With rev-vdW-DF2, we obtain for the band of the umbrella of CH3 bonded to N (2 modes per cell) at the reacting site after the step O-H* + Mo(NtBu)2(NMe2)2 → O-Mo(NtBu)2(NMe2)* + HNMe2 on hydroxylated (101) face of α-cristobalite SiO2 with 4.9 OH nm⁻² present as single silanols (1.6 nm² cell) (remark: not checked against measurements; the product may have lower forms) an infrared band strength per cell for out-of-plane polarisation of 0.6 km/mol.
With r2SCAN+rVV10, we obtain for the band of the Sn-Si stretch of SiH2 bonded to Cl and Sn (one mode per cell) at the reacting site after the step SiH2Cl2(g) → SiH2Cl* + Cl* (at the two atoms of one dimer (bare Si and bare Sn)) on (2×1) Si(001) with H termination everywhere else (2.4 nm² cell) (remark: not checked against measurements; this method's intensities are noisy on Si and Ge, and weak ones by twofold or more; the product may have lower forms) an infrared band strength per cell for out-of-plane polarisation of 0.1 km/mol.